Simulation summary

With r2SCAN+U, we obtain for monoclinic titanium oxide Ti2O3 (space group C2/m) a mean electron mass of 4.60 electron masses.
With r²SCAN, we obtain for tetragonal Sc-Rh-Zn-Al compound Sc2Rh4ZnAl (space group P4/mmm) a resistivity times mean free path along worst axis of 15.0 ×10⁻¹⁶ Ω m².